DFT results

Calculations on AlCu$_4$Sc$_5$ [P4/mmm, No. 123] (+1.5% uniaxial strain along [100]) with HISS yield a theoretical electronic band gap of 0.00 eV. Calculations on InCaNaF$_6$ [P3, No. 143] with HSE06 yield a theoretical electronic band gap of 6.71 eV. Calculations on PdMoWV [P4mm, No. 99] (P4mm order with 43% unlike pairs) with HISS yield a theoretical electronic band gap of 0.00 eV. Calculations on Ca3Au2AgAl3 [P-62m] with SG4 yield a theoretical electronic band gap of 0.00 eV. In experiments on AsS (α-realgar, P21/c) at ambient pressure, the band gap is 2.4 eV. Calculations on arsenic(II) sulfide (AsS) [C2/c, No. 15] (at 3 GPa) with HSE06+D3(BJ) yield a theoretical electronic band gap of 1.93 eV. Calculations on AlCo$_2$AgTe$_4$ [I-42m, No. 121] with r2SCAN+rVV10 (remark: not the ground state; doubtful) yield a theoretical electronic band gap of 0.00 eV. With LDA, we obtain for Ta$_3$Hf$_3$GeSi$_2$ [P-62m, No. 189] a theoretical electronic band gap of 0.00 eV. With SCC-DFTB+LJ (tight binding), we obtain for C$_{30}$H$_{18}$ [P2$_1$/c, No. 14] a theoretical electronic band gap of 3.09 eV. Calculations on Zn$_2$Ni$_4$TiGe [Immm, No. 71] with HSE06 yield a theoretical electronic band gap of 0.00 eV. Calculations on C6H12S2 [P-1] with rVV10 yield a theoretical electronic band gap of 2.07 eV. Calculations on MgHg3Se2Te2 [Cmm2] with GW (G₀W₀@HSE06) yield a theoretical electronic band gap of 0.76 eV. With r2SCAN+D3(BJ), we obtain for In3Al2AsSb4 [Imm2] (on the lattice of In3Ga2AsSb4) a theoretical electronic band gap of 0.65 eV.